Simulation summary

compound; theory; C–H distance in the transition state, breaking bond [angstrom]; magnitude of the imaginary vibrational wavenumber at the saddle point, slab kept rigid [cm-1]; net Bader charge of the adsorbate at the transition state [e]; ZPE difference between transition state and initial state [eV]
the reaction cyclo[C(C(C)(CH2))CCHC(CH3)(O)CHCH]* → cyclo[C(C(C)(CH2))CCC(CH3)(O)CHCH]* + H* on Ru(10-11); rev-vdW-DF2; 1.67; 875; -1.95; -0.15